Computed values

Within DFT-PBEsol, a (010) slab of TaWSi$_{4}$ (No. 65) (4.0-Å-thick slab) is found to have an electronic density of states near the Fermi level (within about 0.2 eV) of 1.010 states/eV per atom.
Within PBE+D4, a sheet of BiSbS3 (Cm) (2 layers) is found to have an electron band mass of 0.32 m_0.
Within HSE03, a (11-20) slab of GeSi$_{2}$ (No. 156) (5.9 Å film with H-terminated surfaces) is found to have a computed band gap E$_{g}$ of 2.00 eV.
Within DFT-PBE, a neutral H interstitial in rock-salt HfC (Fm-3m) (32-atom cell, from the pure elements) is found to have a defect formation energy of 0.85 eV.
A (010) slab of brookite (TiO$_{2}$) (4.6-Å-thick slab) was studied in PBEsol+U (remark: doubtful: it includes the strain energy of another functional's geometry), where its surface energy per unit area equals 1.11 J m⁻². When TiO2 (brookite, Pbca) is measured, the mean surface energy is 1 J/m² (calorimetry).
Within HSEsol, aluminum-site germanium (Ge$_\text{Al}$) (site 2 of 2) in α-Li$_{3}$AlH$_{6}$ (site fraction 1/4) is found to have a computed largest spacing between adjacent energy levels near the Fermi level of 2.150 eV, a computed highest occupied to lowest unoccupied eigenvalue gap of 0.435 eV, a net μ$_{spin}$ per cell of 0.993 Bohr magnetons and a highest spin moment of any atom of 0.235 Bohr magnetons.
Within PET-OMat-S+D3(BJ) (machine-learned potential), HfS$_{3}$ (No. 11) is found to have a cell volume per atom of 19.8 Å³/atom.
Within DFT-PBE, BaAl$_{4}$ (No. 139) is found to have an a-axis lattice constant of 4.580 Å, a lattice constant c of 11.33 Å, a D$_{calc}$ of 3.428 g cm⁻³, a mean distance to the closest neighbouring atom of 2.872 Å and a minimum atomic pair distance r$_{min}$ of 2.698 Å. As measured, it has a = 4.54, c = 11.16 Å (body-centred tetragonal) and a density of 3.54 g/cm³ (X-ray density).
A (010) slab of KLaAl$_{8}$ (No. 12) (4.4-Å-thick slab) was studied in PET-OMat-S (machine-learned potential), where its surface energy per unit area equals 0.78 J m⁻².
B substituting for C in rock-salt TaC (Fm-3m) (1 in 16) was studied in DFT-PBE (remark: doubtful: it includes the strain energy of another functional's geometry), where its substitution energy E$_{sub}$ equals 0.13 eV.
A (001) slab of Na$_{3}$PS$_{4}$ (roughly 14 angstroms thick, using the ordered phase's crystallographic axes, outermost sulfur atoms replaced by selenium) was studied in HSE06@PBE, where its computed E$_{g}$^dir equals 3.234 eV.
Within DFT-r2SCAN, a (010) slab of RuPdGe$_{2}$ (No. 31) (17.4-Å-thick slab) is found to have a surface energy per unit area of 2.12 J m⁻².
Within DFT-PBEsol, the (010) surface of HfTiO4 (Pc) (4.9 Å film) is found to have a CBM depth below vacuum of 4.34 eV.
Within DFT-r2SCAN, a neutral missing titanium atom (v$_\text{Ti}$) in C15 TiCo$_{2}$ (supercell of 24 atoms) is found to have an electronic density of states near the Fermi level (within about 0.4 eV) of 1.316 states/eV per atom.
Within HSE03, a (0001) slab of hexagonal Na$_{3}$P (4.4-Å-thick slab) is found to have a computed E$_{g}$^dir of 0.794 eV.
B substituting for C (site 3 of 4) in Ge3C2 (Cm) (25% B) was studied in PBE+D3(BJ), where its electronic density of states near the Fermi level (within about 0.4 eV) equals 0.124 states/eV per atom.
The (10-10) surface of TaN (P63/mmc) (5.1 Å film) was studied in DFT-PBE, where its surface energy per unit area equals 2.06 J m⁻².
Within rigid-ion Morse (force field), MgZr2O5 (Cmcm) is found to have a lowest zone-centre optic mode frequency (negative when imaginary) of 64.60 cm⁻¹.
Within DFT-r2SCAN, Pt2Si3 (P63/mmc) is found to have an electronic density of states near the Fermi level (within about 0.2 eV) of 0.252 states/eV per atom.
The (10-11) surface of trigonal Te (P3121) (16.0 Å film) was studied in WC, where its WF equals 4.55 eV. Experiment gives Te (A8, P3121) a work function of 4.73 eV (thermionic).
Sulfur-site arsenic (As$_\text{S}$) (site 2 of 3) in ordered SnS$_{1.75}$Se$_{0.25}$ (No. 160) (As doping level: 14.3%) was studied in DFT (LDA), where its computed highest occupied to lowest unoccupied eigenvalue gap equals 0.000 eV.
wurtzite MgSe (No. 186) was studied in PW91 (remark: doubtful: it includes the strain energy of another functional's geometry), where its ΔE$_{f}$ equals -1.32 eV atom⁻¹. Measurements on MgSe (rocksalt, Fm-3m) find a formation enthalpy of -272.3 kJ/mol (298 K).
The (11-20) surface of BeZn2S2Se (P3m1) (5.6 Å film) was studied in HSE06@PBE, where its CBM depth below vacuum equals 3.46 eV.
Within DFT-r2SCAN, CdPd$_{7}$Si$_{4}$ (No. 8) (middle pair) (remark: doubtful: the cells may differ in a second way, such as a distortion that only some of them made, so their differences needn't come from the stated change) is found to have a minimum Cd–Cd separation of 3.392 Å.
Within DFT (LDA), MgZnSSe (No. 156) (remark: doubtful: it includes the strain energy of another functional's geometry) is found to have a ΔE$_{f}$ of -0.98 eV atom⁻¹.
A (110) slab of MoB$_{4}$ (No. 71) (5.1-Å-thick slab) was studied in DFT (LDA) (remark: doubtful: it includes the strain energy of another functional's geometry), where its surface energy per unit area equals 2.39 J m⁻².
Within PET-OMat-S (machine-learned potential), a (100) slab of RuPdNiSi$_{6}$ (No. 107) (5.9-Å-thick slab) is found to have a surface energy per unit area of 1.17 J m⁻².
A two-dimensional structure of MoSSe (No. 44) (1 ML) was studied in SCAN, where its CBM depth below vacuum equals 4.05 eV.
Within DFT-PBE, a (110) slab of TaTiC$_{2}$ (No. 123) (10.9-Å-thick slab) (remark: doubtful: it includes the strain energy of another functional's geometry) is found to have a surface energy per unit area of 1.50 J m⁻².
A (001) slab of Ti$_{3}$Te$_{4}$ (No. 12) (12.4-Å-thick slab) was studied in PET-OMat-S (machine-learned potential), where its surface energy per unit area equals 0.85 J m⁻².
Within DFT-r2SCAN, ScTaRu2Si2 (Pmn21) is found to have an electronic density of states near the Fermi level (within about 0.4 eV) of 0.445 states/eV per atom.
Within SevenNet-l3i5 (machine-learned potential), Ge$_{2}$CSi$_{3}$N$_{8}$ (No. 6) is found to have a ΔE$_{f}$ of -0.39 eV atom⁻¹.